Computed values

We ran r2SCAN on a neutral S vacancy (next to 3 Sn) in WSn3S4Se4 [R3m] (48-atom cell, from the pure elements) and found that its defect formation enthalpy ΔHf is -0.1 eV.

When neutral cobalt on the iridium site (Co(Ir)) in MoIr2Co [Cmcm] (32-atom cell, chemical potentials of the pure elements) is calculated with r2SCAN (remark: doubtful: the cells may be in different spin or electronic states, so their differences needn't come from the stated change), the defect formation enthalpy ΔHf is -0.5 eV.

When a neutral Zn vacancy (4-fold site) in Sr2Au4AgZn3 [P-4m2] (30-atom cell, from the pure elements) is calculated with r2SCAN, the defect formation enthalpy ΔHf is 0.7 eV.

We ran SCAN on a neutral aluminum vacancy defect (v(Al)) (site 1 of 5) in InAl7PAs7 [Cm] (32-atom cell, chemical potentials of the pure elements) (remark: doubtful: it includes the strain energy of another functional's geometry) and found that its defect formation enthalpy ΔHf is 4.3 eV.

When a neutral Ga vacancy (next to 3 N) in Ga3N2P [P3m1] (24-atom cell, from the pure elements) is calculated with PBEsol, the defect formation enthalpy ΔHf is 4.2 eV.

When a neutral Sn-on-Pt antisite in Sn3Pt2S10 [P-3m1] (45-atom cell, from the pure elements) is calculated with rev-vdW-DF2, the defect formation enthalpy ΔHf is -0.3 eV.

When a neutral Ti vacancy (8-fold site) in Ti5WMn4 [P4/mmm] (40-atom cell, from the pure elements) is calculated with PET-OMat-S (machine-learned potential), the defect formation enthalpy ΔHf is 3.6 eV.

When a neutral Pb vacancy (site 2 of 2) in Cs3RbCd2Pb2 [Pm] (32-atom cell, from the pure elements) is calculated with r2SCAN (remark: doubtful), the defect formation enthalpy ΔHf is 1.9 eV.